Computed values

ScBi$_{3}$Se$_{4}$Te$_{2}$ (Cm) by HSE06+D3(BJ) → calculated energy gap 1.1 eV
n = 2 Ruddlesden–Popper Sr$_{3}$Ti$_{2}$O$_{7}$ by hybrid DFT (HSE06) → ΔH$_{f}$ -3.3 eV per atom